Calculated properties

PBE+D3(BJ) predicts that a sheet of MnReS$_4$ (#2) (number of layers: 2) (remark: doubtful) has a cleavage energy E$_{cl}$ of 0.47 J/m2.